DFT results

pristine W(110), surface W atom (bonded to 10 W, and to 2 C and Ru of the adsorbate; 0.1 Å below the adsorbate-free surface's top heavy atom) beside reacted tricarbonyl(1,3-cyclohexadiene)ruthenium (split into C8H8O2Ru (on W) and CO (on W)), adsorbed at a surface density of 0.88 × 10¹⁴ per cm² by r²SCAN on r²SCAN+rVV10 geometries (remark: other products may be lower) → ground-state Bader charge of W 0.43 e, Bader charge of W with the core hole (hole charge included) -0.17 e